DFT results

BiPt2Sb (Pmmn), (001) face, sites: 1; RPA, on RPBE's structures; RPA adsorption energy of H: -0.12 eV
Al2GeTe2 (P21/m), neutral Te vacancy, Te-rich; r²SCAN+rVV10; E_form: 3.09 eV
Hf2MnLu2N5 (C2/m); r2SCAN meta-GGA; D_calc: 11.40 g cm⁻³; decomposition energy ΔEd (compound minus competing phases): 37 meV/atom; energy of cohesion: 6.60 eV per atom; electronic DOS g(EF): 0.13 per eV per atom
Pt5Sc4 (P4/m); r2SCAN meta-GGA; net magnetization: 0.00 μB/atom
Ta2NbRe2 (I4/mmm); r2SCAN meta-GGA; net magnetization: 0.00 μB/atom
BaScO2F (P4/mmm); r2SCAN meta-GGA; net magnetization: 0.00 μB/atom
CdSrB8O14 (Pm); QSGW with the vertex; vertex-corrected QSGW band gap: 7.55 eV; smallest direct gap in vertex-corrected quasiparticle self-consistent GW: 7.97 eV
GdKOF2 (Pnma); r2SCAN meta-GGA; elastic shear modulus: 31 GPa; Young's modulus E: 80 GPa
Li3SbO6H6F2 (R-3m), (11-20) face; r²SCAN+rVV10; surface energy σ: 0.57 J/m2
MgAl4As4Te (Pca21); HSE06 hybrid DFT; theoretical bandgap: 2.30 eV
MoTeSe (Pnnm); HSE06 hybrid DFT; theoretical smallest valence-to-conduction band separation at the same k-point: 1.38 eV; theoretical fundamental gap including spin–orbit effects: 1.20 eV
WAlBaNaO6 (F-43m), (210) face; r2SCAN meta-GGA; surface energy σ: 1.17 J/m2
TiAu2K2Te4 (I222); HSE06 hybrid DFT; theoretical bandgap: 1.36 eV
Ga7MnGd8O24 (P2_1/c); r2SCAN meta-GGA (remark: the magnetic order is undecided); largest atomic magnetic moment: 6.86 μB; volume magnetization μ0M: 0.00 T; E(lowest non-FM order) − E(FM): -4 meV per magnetic atom
LuTmCl6 (C2); r2SCAN meta-GGA; D_calc: 3.79 g cm⁻³; decomposition energy ΔEd (compound minus competing phases): 0 meV/atom
Mn5As4 (Cmc2_1), (130) face; r2SCAN meta-GGA; surface energy σ: 0.86 J/m2